DFT results

compound  symmetry  case  method  remark  result
sodium indate (NaInO$_2$)  R$\bar{3}$m, rhombohedral  -  TASK  doubtful  harmonic mean of the directional hole effective masses 1.600 m_e
rock-salt SrSe  Fm-3m  -2.4% uniaxial strain along [110]  r2SCAN+D3(BJ)  -  harmonic mean of the directional hole effective masses 0.460 m_e; energy difference ΔE with respect to the unstrained lattice 4.068 meV/atom; σ (uniaxial, tension positive) -1.649 GPa
cubic BaCl2  Fm-3m  at 4 GPa  DFT (LDA)  -  harmonic mean of the directional hole effective masses 0.959 m_e
CaGaGeH  P3m1, trigonal  -  DFT-PBEsol  doubtful: the gap is so narrow that the bands may be inverted  harmonic mean of the directional hole effective masses 0.220 m_e
anti-CdCl2-type cesium monoxide  R$\bar{3}$m, rhombohedral  at 1.5 GPa  DFT-PBEsol  -  harmonic mean of the directional hole effective masses 1.492 m_e; modulus of rigidity (Hill average) 7.84 GPa; E$_{VRH}$ 20.88 GPa; elastic modulus C$_{11}$ 34.63 GPa; elastic modulus C$_{12}$ 15.63 GPa
wurtzite aluminum arsenide  P6$_3$mc, hexagonal  -  DFT-PBE  -  harmonic mean of the directional hole effective masses 0.273 m_e
calcite (calcium carbonate)  -  -  PBE+D3  -  harmonic mean of the directional hole effective masses 2.485 m_e
Al$_3$PSb$_2$  I$\bar{4}$m2, tetragonal  -  DFT-PBE  -  harmonic mean of the directional hole effective masses 0.215 m_e
MgZnSe$_2$  P3m1, trigonal  biaxially strained by +2% in the (0001) plane  MS2  -  harmonic mean of the directional hole effective masses 0.445 m_e
GaAl$_3$N$_4$  I$\bar{4}$2m, tetragonal  -  DFT-PBE  doubtful  harmonic mean of the directional hole effective masses 0.607 m_e
NaCl-type calcium sulphide  -  biaxially strained by +0.75% in the (001) plane  GLLB-SC  -  harmonic mean of the directional hole effective masses 0.601 m_e
Al$_4$PAsSb$_2$  I$\bar{4}$2m, tetragonal  -  MS2  -  harmonic mean of the directional hole effective masses 0.268 m_e